{"compound": "Au2P3", "space_group": "C2/m", "method": "DFT (r2SCAN)", "calculated bandgap energy [eV]": 0.00}
{"compound": "NiAs-type SnCu", "space_group": "P63/mmc", "system": "(10-10) surface, 10.7 Å film", "method": "DFT (r2SCAN)", "calculated bandgap energy [eV]": 0.00}